First-principles data

FeCoNi (11$\bar{2}$0) in P3m1, trigonal, t$_{film}$ = 8.0 Å | DFT-PBE | mean distance to the nearest neighbour 2.394 Å | distance between the film's outermost nuclei 6.028 Å | shortest distance between two atoms 2.364 Å
ordered ZrCoP$_{0.5}$Sb$_{0.5}$ (11$\bar{2}$0) in R3m, rhombohedral, t$_{film}$ = 6.3 Å | DFT-PBE | mean distance to the nearest neighbour 2.427 Å | distance between the film's outermost nuclei 4.657 Å | shortest distance between two atoms 2.332 Å
NbSnS4 in P2/m, sheet, 2 layers | PBE+D3(BJ) | mean distance to the nearest neighbour 2.476 Å | height between the outermost atoms 8.605 Å | mean spacing of the layers 5.642 Å
Bi$_3$SbTeSe$_5$, 2D form | DFT-PBEsol | mean distance to the nearest neighbour 2.862 Å | height between the outermost atoms 7.202 Å | lattice constant a 4.123 Å | lattice constant b 7.143 Å | mean distance from Te to its 3 nearest neighbours 3.122 Å | mean distance from Se to its 3 nearest neighbours 2.881 Å
ordered W$_{0.5}$Mo$_{0.5}$Se$_2$ in C2/m, monoclinic, 2D form, 1-layer-thick film | PBE+D3(BJ) | mean distance to the nearest neighbour 2.532 Å | height between the outermost atoms 3.360 Å | lattice constant a 3.284 Å | lattice constant b 5.690 Å
rhombohedral Bi (10$\bar{1}$1) in R$\bar{3}$m, rhombohedral, t$_{film}$ = 11.3 Å | DFT-PBE | mean distance to the nearest neighbour 3.124 Å | distance between the film's outermost nuclei 9.430 Å | shortest distance between two atoms 3.121 Å
ordered Zr$_{0.5}$Ti$_{0.5}$Si$_2$ (010) in Pmmn, orthorhombic, t$_{film}$ = 5.4 Å | DFT (LDA) | mean distance to the nearest neighbour 2.481 Å | distance between the film's outermost nuclei 3.783 Å | shortest distance between two atoms 2.346 Å
ordered In$_{0.5}$Ga$_{0.5}$P (11$\bar{2}$0) in P3m1, trigonal, t$_{film}$ = 6.1 Å | DFT-PBE | mean distance to the nearest neighbour 2.408 Å | distance between the film's outermost nuclei 4.596 Å | shortest distance between two atoms 2.327 Å